Calculated properties

1. fluorite-type PtSn$_{2}$(110) slab, 11.4 Å slab: r²SCAN density of states within about 0.2 eV of the Fermi energy 0.395 states/eV per atom